First-principles data

* perovskite (SrHfO3)_8 containing 4 substitutional Sn at Hf positions, single stress-free SQS cell, P-1: r²SCAN+rVV10 (remark: not checked against measurements) effective number of neighbours coordinating hafnium 6, Δr_max(Hf) from the ideal site 0.00 Å, average distance from Sn to its bonded neighbors 2.060 Å, shortest Sn bond length 2.049 Å, effective number of neighbours coordinating tin 6, Δr_max(Sn) from the ideal site 0.00 Å
* Hf0.5Zr0.5O2 in the antipolar orthorhombic phase, space group Pbca (No. 61), epitaxially strained to the (011) plane of the polar phase at -3% biaxial strain, in its own lowest-energy orientation, single Hf16Zr16O64 SQS: r²SCAN+rVV10 effective number of nearest neighbors of Hf 6.8, mean bond length at Hf sites 2.114 Å, effective number of nearest neighbors of Zr 6.8, mean bond length at Zr sites 2.127 Å, effective number of nearest neighbors of O 3.4, mean bond length at O sites 2.119 Å